Calculated properties

Ga3N2P (Cmc21)
functional: evGW0@PBEsol
calculated bandgap energy: 2.86 eV